{"formula": "C₂₀H₂₀F₆O₄PS₁₂", "sg": "P-1", "case": "under uniaxial strain of -1.5% in the [010] direction", "xc": "vdW-DF-cx", "near-Fermi-level density of states (DOS, window half-width ≈ 0.4 eV) [states/eV per atom]": 0.068}
{"formula": "NiPtFeMn", "sg": "P4mm", "xc": "LDA", "remark": "not the ground state", "near-Fermi-level density of states (DOS, window half-width ≈ 0.2 eV) [states/eV per atom]": 1.409, "mean Fermi speed [10⁵ m/s]": 2.005, "spin polarization around the Fermi energy [%]": -72.27, "largest single-site spin moment (m_max) [Bohr magnetons]": 3.501}
{"formula": "TiNb4Mo5", "sg": "P4/mmm", "xc": "PBEsol", "remark": "doubtful", "near-Fermi-level density of states (DOS, window half-width ≈ 0.2 eV) [states/eV per atom]": 0.816}
{"formula": "HgLi₂GeS₃Se", "sg": "Cc", "xc": "SevenNet-0 (machine-learned potential)", "modulus of rigidity (Hill average) [GPa]": 12.22, "modulus of elasticity (Hill average) [GPa]": 32.09, "maximum phonon frequency at Γ (simulation cell) [cm^-1]": 383.7, "ΔE vs. Cm order [meV per atom]": 5.474, "isotropic Poisson ratio (VRH)": 0.313, "polycrystalline longitudinal sound velocity [km s⁻¹]": 3.296}
{"formula": "Zn₂Ag₄Si₂SeSTe₆", "sg": "P1", "xc": "MACE-MPA-0 (machine-learned potential)", "lowest optical phonon frequency at Γ (imaginary shown as negative) [cm^-1]": 25.37}
{"formula": "Sr₂Cs₂PAs", "sg": "P4mm", "case": "-2.25% (001) biaxial strain, out-of-plane dimension fixed", "xc": "PET-OMAD-S (machine-learned potential)", "E_strain [meV per atom]": 5.541, "half-trace of the in-plane stress tensor (compression negative) [GPa]": -1.071}
{"formula": "Ga₃Co₂Mn", "sg": "P4/mmm", "case": "4 GPa", "xc": "BEEF-vdW", "near-Fermi-level density of states (DOS, window half-width ≈ 0.2 eV) [states/eV per atom]": 0.417, "spin polarization around the Fermi energy [%]": -5.35, "largest single-site spin moment (m_max) [Bohr magnetons]": 2.297}
{"formula": "TiMgTe₂", "sg": "P6₃/mmc", "xc": "r2SCAN", "modulus of rigidity (Hill average) [GPa]": 37.80, "modulus of elasticity (Hill average) [GPa]": 95.10, "c11 [GPa]": 104.8, "c12 [GPa]": 36.63, "c13 [GPa]": 45.86, "c33 [GPa]": 127.8}
{"formula": "CoTlF₆", "sg": "R-3", "xc": "PET-OMat-S (machine-learned potential)", "volume per atom [Å³ per atom]": 13.6}
{"formula": "ZnRuPd6", "sg": "P4/mmm", "xc": "MACE-MPA-0 (machine-learned potential)", "modulus of rigidity (Hill average) [GPa]": 64.02, "modulus of elasticity (Hill average) [GPa]": 169.8, "c11 [GPa]": 213.0, "c12 [GPa]": 143.4, "c13 [GPa]": 135.3, "c33 [GPa]": 208.1}
{"formula": "Pb₄CoMn₃Y₂", "sg": "P-4m2", "xc": "r2SCAN", "remark": "not the ground state; doubtful: two programs disagree under PBEsol", "near-Fermi-level density of states (DOS, window half-width ≈ 0.2 eV) [states/eV per atom]": 0.456, "spin polarization around the Fermi energy [%]": -44.66}
{"formula": "Na₅HF₄", "sg": "C2/m", "xc": "PET-OMAD-S+D3(BJ) (machine-learned potential)", "volume per atom [Å³ per atom]": 12.1}
{"formula": "PbH₃BrClF", "sg": "Pnma", "case": "2 GPa", "xc": "WC", "electron effective mass m* [mₑ]": 1.14}
{"formula": "BiNi₂SbO₈", "sg": "Immm", "case": "fixed Fe₂BiSbO₈ cell", "xc": "mBEEF", "magnetic moment [μ_B/atom]": 0.00}
{"formula": "MgGaSiN3", "sg": "Cc", "case": "+2% biaxial strain in the (001) plane", "xc": "SevenNet-l3i5 (machine-learned potential)", "E_strain [meV per atom]": 9.926, "half-trace of the in-plane stress tensor (compression negative) [GPa]": 6.891}
{"formula": "KSnP", "sg": "P63mc", "xc": "LDA", "volume per atom [Å³ per atom]": 27.5}